DFT results

compound  space group  method  ρ [g/cm3]
Y$_3$Co$_2$Ni$_7$  R$\bar{3}$m  r²SCAN  7.72
Ba$_2$Y$_2$Zn$_8$O$_{13}$  Cm  r²SCAN  5.53
Ti$_4$MnIn$_3$  P4/mmm  r²SCAN  6.97
Sr$_5$Ta$_5$O$_{17}$  Pnnm  r²SCAN  7.19